crystal & case & method & remark & result \\
\hline
gaseous BMe3(PH3) & name: trimethyl(phosphine)boron & CCSD(T)//ωB97X-D3(BJ) & not checked against measurements; the ion is at best metastable & vertical detachment energy of the anion (weakly bound fragments) 2.12 eV \\
gas-phase reaction CuCp(NH3) → CuCp + NH3 & - & a collision-limit estimate on ωB97M-V//PBE0-D3(BJ) & not checked against measurements & log10 of the upper-bound first-order rate constant (s⁻¹) in the high-pressure limit at 200 °C 0.4; log10 of the upper-bound first-order rate constant (s⁻¹) in the high-pressure limit at 300 °C 3.1; log10 of the upper-bound first-order rate constant (s⁻¹) in the high-pressure limit at 400 °C 5.0 \\